DFT results

HfN gate on the HfO2/SiO2 dielectric bilayer (1.8 nm/0.7 nm) with 3 O-plane and 4 contact-plane sites unoccupied and a cap plane containing 1 aluminum and 1 scandium atoms; PBEsol interface line-up with HSE06 oxide band edges; metal gate EWF: 4.68 eV